Calculated properties

When tetragonal Ir4Cr(001) (I4/m) (3.8 Å film) is calculated with DFT-r2SCAN (remark: doubtful), the work function is 5.21 eV. When the (100) surface of CoPt2 (I4/mmm) (6.7 Å film) is calculated with DFT-HSE06, the density of states within about 0.2 eV of the Fermi level is 0.326 states/eV per atom, the spin polarisation near the Fermi level is 3.85 % and the largest spin moment on one atom is 2.432 μB. When orthorhombic CdPb3SeTe3 (Amm2) is calculated with EV93, the hole mass (harmonic mean over directions) is 0.159 m_e. We ran rSCAN on the (11-20) surface of CaBe2P2 (P-3m1) (9.3 Å film) and found that its electron affinity is 2.82 eV. When rhombohedral Cu3KRb2P2 (R-3m) is calculated with DFT-HSE06, the density is 3.725 g/cm³, the mean distance to the nearest neighbour is 2.724 Å, the lattice constant a is 5.957 Å, the lattice constant c is 20.13 Å and the mean distance from P to its 3 nearest neighbours is 2.250 Å. When trigonal Co2RhLa6(11-20) (P-31m) (3.5 Å film) is calculated with DFT-PBEsol, the computed band gap is 0.00 eV. When a neutral Hg-site vacancy in tetragonal SnHgK2Se4 (I-42m) (32-atom cell, from the pure elements) is calculated with SCAN+rVV10 (remark: doubtful: it includes the strain energy of another functional's geometry), the formation energy is 2.45 eV. We ran DFT-r2SCAN on a neutral Ca-site vacancy (14-fold site) in orthorhombic AlGa2Ca5 (Fmmm) (32-atom cell) and found that its density of states within about 0.4 eV of the Fermi level is 0.731 states/eV per atom. When an As-for-Te substitution (site 2 of 2) in tetragonal Na2KCsTe2 (P4mm) (1 in 8) is calculated with PET-OMat-S (machine-learned potential), the substitution energy is 2.47 eV. When an Al-for-Ge substitution in rhombohedral PtSrBaGe (R3m) (1 in 7) is calculated with mBEEF, the density of states within about 0.4 eV of the Fermi level is 0.726 states/eV per atom. We ran DFT-HSE06 on orthorhombic Ga2ZnSr(001) (Cmcm) (13.4 Å film) and found that its density of states within about 0.2 eV of the Fermi level is 0.361 states/eV per atom. When MoSi2-type AlAu2(100) (8.3 Å film) is calculated with vdW-DF-cx, the density of states within about 0.2 eV of the Fermi level is 0.306 states/eV per atom. When the (001) surface of CrCo2 (Cmcm) (7.8 Å film) is calculated with MEAM (force field), the surface energy is 1.79 J/m². We ran DFT-HSE06 on tetragonal Zn2PdY3(110) (P4/mmm) (9.9 Å film) and found that its work function is 3.29 eV. When orthorhombic MgFr2SeS (Ima2) is calculated with DFT-HSE06, the volume is 37.3 Å³ per atom. When a two-dimensional crystal of trigonal MoSnPtS6 (P312) (1 layer) is calculated with DFT (LDA), the electron affinity is 5.65 eV. When MgCu2SiS2Se2 (Fmm2) is calculated with PET-OMat-S (machine-learned potential) (remark: without LO-TO splitting), the highest zone-center phonon frequency is 448 cm⁻¹. When the (110) surface of FeCoAl2 (Fm-3m) (8.0 Å film) is calculated with DFT-r2SCAN, the density of states within about 0.2 eV of the Fermi level is 0.658 states/eV per atom, the spin polarisation near the Fermi level is -49.24 % and the largest spin moment on one atom is 2.611 μB. We ran TM on a (10-10)-oriented surface of trigonal dihafnium nitride (Hf2N) (P-3m1) (11.1 Å film) and found that its work function is 3.62 eV. We ran DFT-r2SCAN on tetragonal Au4RhY5(110) (P4/mmm) (5.0 Å film) and found that its mean distance to the nearest neighbour is 2.836 Å, its distance between the film's outermost nuclei is 2.623 Å and its shortest distance between two atoms is 2.706 Å. When a neutral Si-site vacancy in tetragonal Hg2SiTe4 (I-42m) (35-atom cell, from the pure elements) is calculated with PET-OMAD-S (machine-learned potential), the formation energy is 2.29 eV. We ran DFT-r2SCAN on a Sb-for-P substitution (6-fold site) in hexagonal Cr6HfP4 (P-6m2) (1 in 12) (remark: doubtful: the cells may be in different spin or electronic states, so their differences needn't come from the stated change) and found that its substitution energy is -1.09 eV. We ran DFT-PBEsol on rhombohedral BiInCs2I6 (R-3) and found that its mean electron effective mass is 0.11 electron masses. We ran DFT-HSE06 on a Sn-for-Mg substitution in tetragonal Pt9YMg2 (P4/mmm) (1 in 4) and found that its density of states within about 0.4 eV of the Fermi level is 0.556 states/eV per atom. We ran DFT-r2SCAN on trigonal Ni3CaSr (P3m1) and found that its volume is 23.6 Å³ per atom. We ran DFT-r2SCAN on a N-for-O substitution in monoclinic H2Cu3O2F4 (P21/c) (1 in 8) (remark: not the ground state) and found that its net spin moment of the cell is 11 μB and its largest spin moment on one atom is 0.762 μB. When monoclinic AlZn2BaGe (C2) is calculated with DFT-PBEsol, the computed band gap is 0.00 eV. We ran DFT-r2SCAN on trigonal Pd2MgCaSi2 (P-3m1) and found that its lattice constant a is 4.244 Å and its lattice constant c is 6.987 Å. We ran DFT-r2SCAN on the (11-20) surface of SrMgAu2Ge2 (P-3m1) (6.6 Å film) and found that its density of states within about 0.2 eV of the Fermi level is 0.475 states/eV per atom. When Nb substituting for V (next to 4 Al, 1 Mn and 9 V) in V4MnAl (P4/mmm) (1 in 16) is calculated with DFT-HSE06, the substitution energy is 0.29 eV. When monoclinic GaAlCs2H4 (Pm) is calculated with RS-DDH, the computed band gap is 1.71 eV. We ran DFT-HSE06 on a (100)-oriented film of NiPt2Fe (about 9 Å thick, with Co for the outermost Fe) and found that its computed band gap is 0.00 eV.